Simulation summary

Formula  Symmetry  Theory  Calculated band gap [eV]
Rb2Tl2HgMn5Te8  Pba2, #32  HSE  1.89
LiNbTcBi  F-43m  HSE  0.71
CsNaY3(O2)F9  Amm2  HSE  5.50
Cu9Be4AuSi4B2S20  I-4, #82  HSE  2.92